Simulation summary

Crystal  Symmetry  Method  Field gradient Vzz (Cs) [×10²¹ V/m²]  Field gradient Vzz (Mn) [×10²¹ V/m²]  Field gradient Vzz (V) [×10²¹ V/m²]  Field gradient Vzz (Br) [×10²¹ V/m²]  Field gradient's asymmetry (Br)  Quadrupole coupling size (Br) [MHz]
Cs2MnVBr6  Fm-3m  r2SCAN+U+rVV10  0.00  0.00  0.00  23.4  0.00  175